Simulation summary

At the SCAN+rVV10 level, trigonal GeSb₄Se₇ in #164 shows a V/N of 26.3 Å^3/atom.

According to DFT-r2SCAN, rhombohedral Al₂C₃Mo₅ in #166 (in the unit cell of Cr₅Al₂C₃) has an average nearest-neighbor distance of 2.147 Å and a mean radius of the first coordination shell around the molybdenum site of 2.059 Å.

According to MACE-MPA-0 (machine-learned potential), cubic Fe₃Mo in #221 has a polycrystalline P-wave velocity of 5.229 km s⁻¹, a transverse wave speed c_T in a polycrystalline solid of 2.589 km s⁻¹ and an elastic-constant Debye temperature T_D of 382.1 K.

At the DFT-PBEsol level, cubic GaMnRuZn in #216 (↑↑↓↓ spin order) shows a density of states N(E) averaged over approximately E_F ± 0.4 eV of 0.740 states/eV per atom, a largest atomic spin magnetic moment of 2.791 μB and an energy difference ΔE with respect to the FM-initialised solution of 209.6 meV per Mn atom.

According to DFT-HSE06, In2Ge2O7 in Fd-3m (-0.75% biaxial strain in the (111) plane) has a lattice parameter along the a axis of 9.704 Å, a volumetric mass density of 7.080 g/cm³, an average nearest-neighbor distance of 1.935 Å, a shortest bond length from Ge to its first coordination sphere of 1.866 Å, a distance from germanium to the furthest atom in its first coordination sphere of 1.896 Å and an ε_⊥ (normal to the (111) plane) of 0.861 %.

According to DFT-HSE06, monoclinic B₆NbV in #8 (remark: without LO-TO splitting) has a highest-frequency Γ mode without LO–TO splitting of 871 cm^-1.

At the DFT (LDA) level, tetragonal Ba₂ScSe₄ in #139 (remark: doubtful: it includes the strain energy of another functional's geometry) shows an E_f of -1.72 eV/atom.

According to DFT-PBEsol, monoclinic SbSe₃Te in #11 (pressurized to 6 GPa) has a density of states N(E) averaged over approximately E_F ± 0.2 eV of 0.236 states/eV per atom.

At the DFT-PBEsol level, triclinic O₅SbSrV in #2 (-3% isotropic strain within the (100) plane) shows a direction-averaged hole mass m_h (harmonic mean) of 1.680 m_0, an E_strained − E_unstrained of 8.137 meV atom⁻¹ and a direction-averaged in-plane stress σ_ip (positive for tension) of -2.758 GPa.

At the DFT-HSE06 level, monoclinic ordered Sn₁.₅Si₁.₅N₄ in #5 shows a theoretical band gap of 2.78 eV.

At the vdW-DF3-opt1 level, NiAs-type scandium monotelluride shows a density of states N(E) averaged over approximately E_F ± 0.2 eV of 0.822 states/eV per atom.

At the DFT-r2SCAN level, orthorhombic Cu₁₂Ga₃Ge in #42 (+1% isotropic strain within the (100) plane) shows a distance from gallium to the furthest atom in its first coordination sphere of 2.657 Å and an ε_⊥ (normal to the (100) plane) of -0.697 %.